Crystal, Space group, System, Functional, Remark, Formation energy [eV]
Rb2K3Ba3, Pmma, "neutral Rb vacancy (14-fold site), 32-atom cell, from the pure elements", SevenNet-l3i5 (machine-learned potential), doubtful: it relaxed to a cell whose proportions differ from the given one's by over 8%, -0.03